| Compound | Symmetry | Functional | Bulk modulus B [GPa] |
|---|---|---|---|
| Zr₇C₃S₆ | P3̄1m, trigonal | DFT-r2SCAN | 120 |
| CePt₁₂ | I4/mmm, tetragonal | DFT-PBEsol | 238 |
| PuNi3-type PrNi₃ | - | DFT-r2SCAN | 130 |
| Hf₄Tl₃C₂ | P6̄m2, hexagonal | DFT-r2SCAN | 120 |
| MnHPO₃·H₂O | Cc, monoclinic | r²SCAN+U+rVV10 | 28 |
| BiMg₃Al₅Te₉ | P1, triclinic | r²SCAN+rVV10 | 31 |
| Zr₂Ir | I4/mcm, tetragonal | DFT-r2SCAN | 140 |
| Sb₃AsTe₂ | P3̄m1, trigonal | r²SCAN+D4 | 32 |
| HfVGe | I4/mmm | DFT-r2SCAN | 142 |
| Cd2O(O2) | R-3m | DFT-r2SCAN | 132 |
| TiV₂O₇ | Pa3̄, cubic | DFT-r2SCAN | 68 |
| BaAc5Sb2Te4 | P4/mmm | r²SCAN+rVV10 | 52 |
| Li₂HgSiSe₄ | P2₁, monoclinic | r²SCAN+rVV10 | 36 |
| NiW4S8 | R3m | DFT-r2SCAN | 91 |
| Ba₁₆Ni₁₅MnO₃₂ | P2/m, monoclinic | r²SCAN+U | 84 |
| Mo₂AlB₂ | P4/mbm, tetragonal | DFT-r2SCAN | 277 |
| Sc₃Pd₂₀Ge₆ | Fm3̄m, cubic | DFT-r2SCAN | 159 |
| SrCoGe3 | I4mm | DFT-r2SCAN | 87 |
| Cs₈BaTi₂O₉ | P1̄, triclinic | DFT-r2SCAN | 27 |
| GdI₃ | R3̄, rhombohedral | r²SCAN+rVV10 | 12 |
| Cu₂CoGe | Pmmn, orthorhombic | DFT-r2SCAN | 143 |
| Y5GaTe4 | R-3m | r²SCAN+rVV10 | 63 |
| ordered In₀.₈₇₅Al₀.₁₂₅As | P2₁3, cubic | r²SCAN+rVV10 | 62 |
| TlGa₁₂As₁₃ | R3, rhombohedral | DFT-r2SCAN | 70 |
| Ti₅MoSb₃ | P6₃/mcm, hexagonal | DFT-r2SCAN | 127 |
| Cu₃Cd₂Al₃Te₆Se₂ | P2, monoclinic | DFT-r2SCAN | 54 |
| Na₁₈Mg₁₈RhSnBi₁₆ | P4mm, tetragonal | r²SCAN+rVV10 | 27 |
| CsZr₁₈Si₁₈Te₁₈ | I4/mmm, tetragonal | r²SCAN+rVV10 | 25 |
| MgNi4As2 | P42/mnm | DFT-r2SCAN | 150 |
| ThTeS | Pnma, orthorhombic | DFT-r2SCAN | 85 |
| Ca3Pd4Pb13 | Pm-3n | DFT-r2SCAN | 56 |
| CaCuN | P4₂/mmc, tetragonal | DFT-r2SCAN | 103 |